First-principles data

TaB2 (P-3m1), substitutional Re impurity at the Ta site (ReTa), 1 in 18 / PBEsol / ΔE_sub 2.78 eV
chalcopyrite GaCuS2, substitutional Ge impurity at the Ga site (GeGa), 1 in 8 / mBEEF (remark: doubtful: it includes the strain energy of another functional's geometry) / ΔE_sub 2.12 eV
GaTi4C2As (P-6m2), substitutional Ta impurity at the Ti site (TaTi) (site 2 of 2), 1 in 16 / HSE06 / ΔE_sub 0.16 eV
orthorhombic AgCNS (Pnnm), substitutional Sn impurity at the S site (SnS), 1 in 8 / MACE-MPA-0 (machine-learned potential) / ΔE_sub 1.24 eV
MgZnGaAl2 (I4mm), In substituting for Al, 1 in 10 / LDA (remark: doubtful: it includes the strain energy of another functional's geometry) / ΔE_sub 0.39 eV
wurtzite ZnTe, substitutional Hg impurity at the Zn site (HgZn), 1 in 18 / PET-OMAD-S (machine-learned potential) / ΔE_sub 0.62 eV
AlGaPtSc (Cmc21), substitutional Ge impurity at the Al site (GeAl), 1 in 8 / PBEsol / ΔE_sub 0.16 eV
HfSnS4 (C2/m), Ti substituting for Sn, 1 in 6 / r2SCAN+D3(BJ) / ΔE_sub -3.00 eV
MgCu5 (F-43m), Pb substituting for Mg, 1 in 4 / SevenNet-l3i5 (machine-learned potential) / ΔE_sub 0.99 eV
AlIn2NP2 (P1), substitutional C impurity at the N site (CN) (next to 4 In), 1 in 4 / HSE06 (remark: doubtful: it includes the strain energy of another functional's geometry) / ΔE_sub 2.26 eV
geikielite (MgTiO3) (R-3), Ca substituting for Mg, 1 in 14 / r2SCAN+SOC / ΔE_sub -0.33 eV
ReWNb2Se8 (Pmm2), substitutional Bi impurity at the Re site (BiRe), 1 in 4 / MACE-MPA-0 (machine-learned potential) (remark: doubtful: it includes the strain energy of another functional's geometry) / ΔE_sub 1.08 eV